Σ19 (116)[1-10] symmetric tilt bicrystal of bcc W with B at the grain boundary, at interstitial sites, 3.23 atoms nm⁻² of solute
functional: r2SCAN
closest B-W approach: 2.30 Å
q_Bader(B solute): -1.19 e
grain boundary expansion relative to the clean boundary, measured along the boundary normal: 0.06 Å